First-principles data

Formula, Symmetry, Case, Theory, Remark, Result
VN, P-6m2, "Y migration by the vacancy mechanism, on V's site, paired with a vacancy of V", optB86b-vdW on r2SCAN geometries, the same calculation in r2SCAN missed its lab check; a structure wasn't relaxed in its final electronic state, activation energy of diffusion at a fixed vacancy concentration 1.63 eV
excess boron atom in a-TaN, -, "mean over cells, at the most stable site", r²SCAN, "a most stable site has a host atom moved to another place, and a lower one may have been missed; a learned potential made the glass", distance from B to the nearest host atom 2.17 Å; coordination number of B 6